HfNbTiO6 in Imm2 was studied in DFT-r2SCAN, where its average volume per atom equals 10.1 Å³ per atom.

Within DFT-PBE, a 2D sheet of tantalum molybdenum selenide (TaMoSe₄) is found to have an a-axis length of 3.406 angstrom, a unit-cell edge length b of 5.908 angstrom, an average distance from each atom to its closest neighbor of 2.570 angstrom and a vertical distance between the top and bottom atoms of 3.353 angstrom.

intermetallic Ni₂HgSn in P6mm, No. 183 was studied in PET-OMat-S (machine-learned potential), where its lowest optical phonon frequency at Γ (imaginary shown as negative) equals 39.84 cm-1.

ordered Ba₀.₅Sr₀.₅ZrS₃ in P6̄m2, No. 187 (at 4 GPa) was studied in DFT-PBE, where its average volume per atom equals 23.4 Å³ per atom.

ordered In₀.₈₇₅Al₀.₁₂₅As in Pmm2, No. 25 was studied in DFT-r2SCAN, where its average volume per atom equals 27.7 Å³ per atom.

Within DFT-PBE, SrIBr in P4/nmm, No. 129 is found to have a ρ of 4.163 g/cc, an average distance from each atom to its closest neighbor of 3.341 angstrom, an a-axis length of 5.506 angstrom, a lattice parameter c of 7.747 angstrom and an average nearest-neighbor distance at the 8-coordinate Sr site of 3.368 angstrom.

Within PW91, ordered HgS₀.₅Se₀.₅ in R3̄m, No. 166 (on the lattice of Pb2SSe) is found to have a density of electronic states g(E) within roughly 0.2 eV on either side of the Fermi level of 0.620 states/eV per atom and a Fermi-surface average of vF of 4.015 10⁵ m/s.

Within PBE+D3(BJ), TaReS₃Te in P3m1, No. 156 is found to have an average volume per atom of 19.8 Å³ per atom.